First-principles data

[r2SCAN on r2SCAN+rVV10 geometries] am-HfO2 with a surface OH concentration of 6.7 per nm², surface Hf atom (bonded to 6 O, and to S of the adsorbate; 3.3 Å below the adsorbate-free surface's top heavy atom) beside intact adsorbed HexSH, coverage 0.84 × 10¹⁴ cm⁻² (remark: one small patch, and a learned potential made the glass): Hf Bader charge (ground state) = 2.60 e, Bader charge on core-ionised Hf, counting the hole's positive charge = 2.72 e